Computed values

crystal & symmetry & method & remark & E$_{f}$ [eV/atom] & experiment \\
\hline
orthorhombic TaGe & No. 71 & RPA@r²SCAN & - & -0.27 & - \\
rhombohedral BaAl$_{2}$GeO$_{6}$ & No. 148 & hybrid DFT (HSE06) & - & -2.77 & - \\
monoclinic MgNi$_{2}$O$_{3}$ & No. 12 & DFT (PBEsol) & doubtful: the cell isn't fully relaxed & -1.39 & - \\
rhombohedral MgCd$_{2}$Zn$_{4}$Te$_{7}$ & No. 160 & DFT (PBEsol) & - & -0.43 & - \\
monoclinic Au$_{2}$Ni$_{2}$In$_{2}$BiSb & No. 6 & OFR2 & doubtful: it includes the strain energy of another functional's geometry & -0.14 & - \\
TaAu2 & P6/mmm & DFT (r2SCAN) & - & -0.05 & - \\
WV2S4Se2 & P-6m2 & HSE06+D3(BJ) & doubtful: it includes the strain energy of another functional's geometry & -0.92 & - \\
Ti2AuNiCu2In2 & P-4m2 & AM05 & doubtful: it includes the strain energy of another functional's geometry & -0.24 & - \\
monoclinic TaNb$_{4}$Ru$_{5}$ & No. 10 & revTPSS & doubtful: it includes the strain energy of another functional's geometry & -0.23 & - \\
C14 NbCo2 & P63/mmc & SevenNet-l3i5 (machine-learned potential) & - & -0.18 & NbCo2 (Fd-3m): formation enthalpy = -0.198 eV/atom (298 K) \\
TiCdMg2 & P4/mmm & DFT (r2SCAN) & - & 0.05 & - \\
Sr2IrPt3In4 & P-4m2 & GAM & - & -0.29 & - \\
orthorhombic ZnSiO$_{3}$ & No. 38 & RPA@r²SCAN & doubtful: it includes the strain energy of another functional's geometry & -2.44 & ZnSiO3 (phase not stated): formation enthalpy = -1260 kJ/mol (298 K) \\
monoclinic ZnPb$_{2}$SnS$_{4}$ & No. 12 & DFT (r2SCAN) & doubtful: it relaxed to a cell whose proportions differ from the given one's by over 8% & -0.58 & - \\
monoclinic Sc$_{5}$TiRu$_{8}$In$_{2}$ & No. 10 & optB86b-vdW & doubtful: it includes the strain energy of another functional's geometry & -0.43 & - \\
orthorhombic SrRuS$_{3}$ & No. 62 & DFT (PBEsol) & - & -0.91 & - \\
tetragonal PtCd$_{3}$ & No. 139 & BLYP & - & -0.15 & - \\
orthorhombic NbHfB$_{2}$ & No. 38 & DFT (r2SCAN) & - & -0.83 & - \\
cubic W$_{3}$Ni & No. 223 & DFT-LDA & doubtful: it includes the strain energy of another functional's geometry & 0.13 & - \\
cubic V$_{3}$W$_{5}$ & No. 229 & MACE-MPA-0 (machine-learned potential) & - & -0.08 & - \\
orthorhombic Sn$_{4}$S$_{3}$Te & No. 65 & DFT (PBEsol) & - & -0.38 & - \\
LiAs3O8 & C2/m & DFT (PBEsol) & - & -1.31 & - \\
trigonal PdNi$_{2}$InSb & No. 156 & DFT-LDA & - & -0.27 & - \\
PdCu4Mg3Zn & Fmm2 & DFT (PBEsol) & - & -0.16 & - \\
Co3As & Pm-3n & DFT (r2SCAN) & - & 0.13 & - \\
tetragonal Ta$_{4}$Ti$_{3}$W & No. 123 & DFT (r2SCAN) & - & 0.08 & - \\
monoclinic Lu$_{3}$Ru$_{2}$Zn$_{4}$ & No. 12 & PET-OMat-S (machine-learned potential) & - & -0.35 & - \\
Cu2ZnGaTe4 & Aem2 & DFT (r2SCAN) & - & -0.32 & - \\
trigonal Bi$_{4}$SeS & No. 164 & hybrid DFT (HSE06) & doubtful: it includes the strain energy of another functional's geometry & -0.12 & - \\
rhombohedral Cd$_{3}$MgS$_{2}$Se$_{2}$ & No. 166 & DFT (PBEsol) & - & -0.69 & - \\
tetragonal RuAu$_{7}$ & No. 139 & BEEF-vdW & doubtful: it includes the strain energy of another functional's geometry & 0.28 & - \\
monoclinic Zn$_{2}$Cd$_{3}$SeTe$_{4}$ & No. 8 & PET-MAD-S 1.6 (machine-learned potential) & - & -0.62 & - \\